According to r²SCAN, monoclinic La4N2Te3 (C2/m) has a formation energy of -1.88 eV/atom. At the r²SCAN level, orthorhombic Ca2Pd2Ag (Immm) shows a formation energy of -0.61 eV/atom.